compound	space group	case	theory	remark	result
Si(OH)₃-Si(GeH₃)₃ + H₂O₂ reaction in water (Si-Si bond oxidation, SiGe cluster model)	-	3 extra explicit H2O, [etchant] = 1 M, multistep oxidation pathway	LC-ωPBE-D3(BJ)/SMD//B3LYP-D4	this method missed its lab check	Gibbs free energy of the reactant complex relative to the separated reactants at 25 °C 22.1 kJ/mol; G(adduct intermediate) − G(separated reactants) at 25 °C 79.8 kJ/mol; relative free energy ΔG of transition state 2 (2 H transfers accompanying Si–O formation and rupture of Si–Si and O–O) at 25 °C with the separated reactants taken as zero 118.7 kJ/mol; Gibbs free energy of the product complex relative to the separated reactants at 25 °C -494.2 kJ/mol
Cl adsorbed on Co/Si-terminated CoSi(100)	-	Cl areal density 1.3 nm⁻², minimum-energy site	rev-vdW-DF2	-	largest atomic displacement in the host lattice 0.08 Å; energy cost of distorting the host lattice 0.06 eV
In-Ga-Zn oxide (amorphous, 2:1:3 metal atomic ratio)	-	O atom (neighbours In at 2.08 Å (which has 5 O), In at 2.09 Å (4 O), In at 2.18 Å (6 O); 2.61 Å from the defect) at an O vacancy (charge 0; the missing O was bonded to 3 In and 1 Zn; nearest metals In at 1.7 Å, Zn at 1.9 Å, In at 2.5 Å, In at 2.6 Å and In at 3.2 Å)	r2SCAN with a full core hole	such values missed their lab check; a learned potential made the glass; includes a lasting rearrangement of the glass	O K-edge absorption onset shift relative to the same atom without the defect -1.20 eV; change in oxygen K-edge X-ray absorption centroid energy from that of the same atom without the defect -0.03 eV
trigonal tin disulfide	P3̄m1	1T, (0001)[21̄1̄0] shear deformation, relaxed-stress conditions for all other components	rev-vdW-DF2	the indices depend on the axes' setting, which may be turned 180° about c from the usual one	true stress in shear at 8.8% strain 0.52 GPa; true stress in shear at 9.2% strain 0.51 GPa; true stress in shear at 9.6% strain 0.48 GPa; true stress in shear at 10.5% strain 0.46 GPa; true stress in shear at 14% strain 0.30 GPa
amorphous InZnO_x (In/Zn = 2/1)	-	O atom (neighbours In at 2.21 Å (which has 5 O), In at 2.29 Å (5 O), In at 2.31 Å (5 O), In at 2.39 Å (5 O); 1.84 Å from the defect) at an O vacancy (charge +2; the missing O was bonded to 4 In and 1 Zn; nearest metals In at 2.3 Å, In at 2.3 Å, Zn at 2.4 Å, In at 2.4 Å and In at 2.5 Å), broadening = 1 eV, energy calibrated to expt. ZnO peak	r2SCAN with half a core hole	not checked against measurements; a learned potential made the glass	σ_peak (O K-edge absorption, 1st of 2 peaks) 1.19 Mb; X-ray absorption cross-section σ at the 2nd of 2 O K-edge peaks 0.97 Mb
monoclinic hafnium oxide	P2₁/c	lanthanum-copper pair (La_Hf–Cuᵢ), charge 0, atom: Cu with 5 O at 1.96 to 2.49 Å and 3 Hf at 2.50 to 2.79 Å, part of the defect	PBEsol ΔSCF on r2SCAN geometries	such values missed their lab check, which had only other elements	Cu 2p core-level binding energy shift relative to substitutional Cu on the Hf site in charge state -3 2.72 eV
γ-InSe (R3m) doped with As on 3.12% of the Se sites (5.3×10²⁰ cm⁻³)	-	bulk van der Waals crystal, ordered neutral dopants on the site next to 3 In in the layer's lower half along z, lattice fixed at undoped-host r2SCAN+rVV10 values, 3m site, without spin-orbit coupling	TASK on r2SCAN+rVV10 geometries	not checked against measurements; another form is close in energy, and other methods may prefer it	doping-induced shift of the lowest sublevel of the split valence band edge -0.549 eV; spectral weight of the lowest VBM-derived level 10 %; shift caused by doping in the second lowest of the levels split from the top of the valence band 0.149 eV; spectral weight of the second-lowest sublevel of the split valence band edge 89 %
single oxygen adatom on a bare InAs(110) surface	-	-	rev-vdW-DF2	not checked against measurements	atomic adsorption energy with respect to the isolated atom (negative means binding) -4.403 eV
aqueous ligand exchange [GaBr(H₂O)₅]²⁺ + Br⁻ → [GaBr₂(H₂O)₄]⁺ + H₂O	-	-	DLPNO-CCSD(T)/CBS//B3LYP-D4 plus ωB97M-V/SMD solvation with no outer waters	the same calculation in ωB97M-V/SMD missed its lab check; the method's mean absolute error on like measurements is 9.5 log units	log10 of the complex formation constant at 25 °C 8.3
amorphous GaZnO_x (Ga/Zn = 2/1)	-	O atom (bonded to 2 Ga and 1 Zn; 2.98 Å from the defect) at an O vacancy holding one H (charge +1; as H on metal; the missing O was bonded to 2 Ga and 1 Zn; nearest metals Ga at 1.6 Å, Zn at 2.4 Å, Ga at 2.4 Å, Ga at 3.1 Å and Ga at 3.1 Å)	r²SCAN	not checked against measurements; a learned potential made the glass; without the cell's charged background, about 0.2 eV higher per unit of positive charge; with the core hole its sign may differ	initial-state O 1s core-level shift (CLS) from the mean O binding energy in the defect-free film -0.49 eV; initial-state O 1s core-level binding energy shift relative to the same atom in the defect-free structure 0.04 eV
β-Si₃N₄(0001) (NH₂: 6.0 nm⁻², NH: 6.0 nm⁻²)	-	band of the C-O stretch of CO bonded to Ru (the higher in wavenumber of 2 such; one mode per cell) at the reacting site after the step Ru(chd)(CO)3 → Ru(chd)(CO)2* + CO (chd = 1,3-cyclohexadiene), cell area 1.5 nm²	r2SCAN+rVV10	the product may have lower forms	average interatomic distance in the bonds that stretch 1.160 Å; bond-projected interatomic force constant in Cartesian coordinates 93.7 eV/Å²
4H-silicon carbide	-	ruthenium-for-silicon substitution (RuSi), 4H polytype, charge -1, spin 1/2, on the hexagonal site of Si, about Cs symmetry, nucleus: Ru with 4 C at 2.00 to 2.07 Å, part of the defect and with the most spin	DD-PBE0 on HSE06 geometries	not checked against measurements	¹⁰¹Ru nuclear quadrupole coupling constant e²qQ/h -223 MHz
Ag substituting for Al at the coincidence interface of Al-terminated θ-CuAl2(001) with two sheets of graphene	-	area per solute 1.08 nm², commensurate at 3:20 surface cells, twist angle of 15°, in-plane strains of 3.5% and -0.4% in the graphene	r2SCAN+rVV10	not checked against measurements; an idealized interface, with no sites tried inside the graphene	E_seg at the most stable segregation site, relative to a substitutional site in bulk CuAl₂ (negative if bound) -0.29 eV
wurtzite gallium nitride	P6₃mc	germanium-lithium pair (GeGa–LiGa), M_tot = 1 μ_B at q = 0, M_tot = 0 μ_B at q = -1	DD-r2SCAN	the carrier changes its orbital on the way; from an extrapolated curve; such barriers missed their lab check, and real ones can be far lower	hole capture barrier E_b (classical, CCD, initial charge state q = -1) 0.07 eV
amorphous SiO₂ surface with 4.1 fluorine atoms per square nanometer	-	etch step (*O)SiF3 + H(g) → *OH + SiF3(g) (H• breaking the last Si-O back bond, from the O side; once the site has reacted with 1 HF), one Si whose initial neighbour distances are F 1.56, F 1.57, F 1.57, O 1.61 Å, with the 1.61 Å bond the one that breaks, in a 1.45 nm² cell	rev-vdW-DF2//r2SCAN+rVV10	not checked against measurements; one patch of a glass that a learned potential made; one site of one small amorphous model; the surface is metastable, as it has a lower form	pre-reaction adsorption energy (negative = favorable) -0.04 eV; E(separated products) − E(separated reactants) 0.42 eV
rock-salt lead selenide	Fm3̄m	ruthenium-for-lead substitution (RuPb)	r2SCAN+rVV10 with HSE06 band edges	such peaks were too low in GaN; this method missed its lab check on levels	free-to-bound emission peak (radiative hole capture, initial q = 0) 0.35 eV
bare Co(0001)	-	surface Co atom (bonded to 9 Co, and to C of the adsorbate; 0.1 Å above the adsorbate-free surface's top heavy atom; one of 3 alike) beside the adsorbed product of the step InMe3 → InMe2* + Me*, coverage 1.19 per nm²	PBEsol ΔSCF on r2SCAN+rVV10 geometries	its lab check passed, but had no case like this; the product may have lower forms; about the mean of a spin-split line	Co 2p3/2 CLS relative to the substrate component -0.14 eV
PF* dissociation to F* and P* on the Co/Si-terminated CoSi₂(110) surface	-	-	harmonic transition-state theory on r2SCAN+rVV10//rev-vdW-DF2	the same calculation in rev-vdW-DF2 missed its lab check on barriers	log10 of the forward rate constant in s⁻¹ at 200 °C 8.0; log10 of the forward rate constant in s⁻¹ at 300 °C 8.8; log10 of the forward rate constant in s⁻¹ at 400 °C 9.3; log10 of the reverse reaction rate per site in s⁻¹ at unit coverages and 300 °C -3.5
magnesium aluminate spinel	Fd3̄m	iridium-for-magnesium substitution (IrMg)	HSE	spin-orbit coupling matters here, and is left out; less sure for a partly filled d or f shell; the host's gap may be too narrow	E(+3/+2) - E_VBM 1.18 eV; E_CBM - E(+3/+2) 6.00 eV; E(+2/+1) - E_VBM 2.04 eV; E_CBM - E(+2/+1) 5.14 eV; E(+1/0) - E_VBM 3.00 eV; E_CBM - E(+1/0) 4.18 eV
amorphous In-Ga-Zn oxide (In:Ga:Zn = 1:2:1)	-	O atom (bonded to 2 Ga and 1 Zn; 2.80 Å from the defect) at an O vacancy holding one H (charge +1; as H on metal; the missing O was bonded to 2 In, 1 Ga and 1 Zn; nearest metals Zn at 2.0 Å, In at 2.2 Å, In at 2.3 Å, Ga at 2.5 Å and In at 3.3 Å)	r²SCAN	such values missed their lab check; a learned potential made the glass	¹⁷O quadrupolar coupling constant C_Q 6.34 MHz; asymmetry parameter of the nuclear quadrupole interaction 0.42
clean InP(111)A-2×2	-	reaction PH2C(CH3)3(g) → PHC(CH3)3* + H* (dissociative adsorption; PHC(CH3)3 goes to the In atom and H to the P atom) at two bonded surface atoms (bare In and bare P), 1.80 nm² cell	RPBE//r2SCAN+rVV10	not checked against measurements	adsorption energy prior to reaction, negative for binding -0.08 eV; energy of reaction, from isolated reactants to product 0.02 eV
HZO	Pc	magnesium-vacancy pair (MgHf–VO), 2Hf+1Zr-coordinated O site (mean 2.11 Å), net spin polarization 0 μB in the +2 charge state and 1 μB in the +1 charge state	HSE	one charge is never the lowest (negative U); one vibration describes it poorly; the host also self-traps holes; from an extrapolated curve; such barriers missed their lab check, and real ones can be far lower	Marcus hole-capture barrier, q = +1 0.36 eV
bixbyite indium oxide	Ia3̄	tellurium-for-oxygen substitution (TeO), M_tot = 0 μ_B at q = +4, M_tot = 1 μ_B at q = +3	r²SCAN	it has rearranged away from the named sites; one charge is never the lowest (negative U); from an extrapolated curve; such values missed their lab check	relaxation energy in charge state +3, from the equilibrium geometry of charge state +4 0.92 eV; Huang-Rhys parameter for charge state +3, from the relaxed geometry of charge state +4 38
Si(110) surface with all other sites capped by H	-	band of the twist of SiH2 bonded to C and Si (mixed with the rock of CH3 bonded to Si; bend of SiH bonded to three Si; one mode per cell) at the reacting site after the step SiH3CH3(g) → SiH2CH3* + H* (at two bonded surface atoms (bare Si and bare Si)), cell area 1.3 nm²	r2SCAN+rVV10	not checked against measurements; the product may have lower forms	out-of-plane IR intensity per cell 1.0 km/mol